DFT results

Formula	Space group	Functional	Remark	Formation energy [eV/atom]
Li2HgSnTeSe3	Cm, monoclinic	r2SCAN+SOC	doubtful: it includes the strain energy of another functional's geometry	-0.75